DFT results

Within PBEsol, Na2N3I (space group P4/mbm) is found to have a bulk modulus of 25 GPa.
Within HSE06, RuCu (space group Pmma) is found to have a bulk modulus of 204 GPa.
Within SevenNet-l3i5 (machine-learned potential), MnNbAl (space group P63/mmc) is found to have a bulk modulus of 128 GPa.
Within HSE06, La2AgCu (space group Amm2) is found to have a bulk modulus of 47 GPa.
Within PET-OMat-S (machine-learned potential), SrAlGaS2Se2 (space group Ama2) is found to have a bulk modulus of 32 GPa.
Rb2K2SrCa3Sb4 (space group Fmm2) was studied in PET-OMat-S (machine-learned potential), where its bulk modulus equals 17 GPa.
InBiTe2 (space group R-3m) was studied in GAM, where its bulk modulus equals 22 GPa.
FeIr7 (space group Fm-3m) was studied in HSE06 (remark: not the ground state), where its bulk modulus equals 359 GPa.
Within PBEsol, Zr2VRh (space group P4/mmm) is found to have a bulk modulus of 156 GPa.
InGa5BSb7 (space group R3m) was studied in PET-OMAD-S (machine-learned potential), where its bulk modulus equals 51 GPa.
Li4HF3 (space group Pm-3m) was studied in PBEsol, where its bulk modulus equals 62 GPa.
Within PBEsol, Zn2Cd3S3Se2 (space group R3m) is found to have a bulk modulus of 61 GPa.
LiOsF6 (space group P312) was studied in PBEsol, where its bulk modulus equals 27 GPa.
Within PBEsol, AlPTe3Se (space group P1) is found to have a bulk modulus of 21 GPa.
Within HSE06, MgHfRuPt (space group F-43m) is found to have a bulk modulus of 181 GPa.
Within rVV10, SnPtS2Se2 (space group P-3m1) is found to have a bulk modulus of 44 GPa.